- Mg2PN3 (Cmc21), -1.2% biaxial strain in the (100) plane: HSE06 effective mass of electrons 0.41 mₑ
- La2Zr2O7 (C2/m), +3% biaxial strain in the (001) plane, other dimensions held: r2SCAN effective mass of electrons 0.55 mₑ